We ran BEEF-vdW on Ga<sub>2</sub>Cu<sub>4</sub>ZrSc (P-6m2, no. 187) and found that its calculated band gap is 0.00 eV.